{"formula": "Hf4RhPd3", "sg": "No. 6", "xc": "DFT (r2SCAN)", "second-order elastic constant C11 [GPa]": 216, "second-order elastic constant C12 [GPa]": 155, "second-order elastic constant C13 [GPa]": 151, "second-order elastic constant C22 [GPa]": 240, "second-order elastic constant C23 [GPa]": 132, "second-order elastic constant C33 [GPa]": 153}
{"formula": "CuGaMo2O8", "sg": "C2/c", "xc": "DFT (r2SCAN)", "second-order elastic constant C44 [GPa]": 61.5, "second-order elastic constant C55 [GPa]": 74.2, "second-order elastic constant C66 [GPa]": 34.7, "second-order elastic constant C15 [GPa]": 9.6, "second-order elastic constant C25 [GPa]": 11.4, "second-order elastic constant C35 [GPa]": 2.8}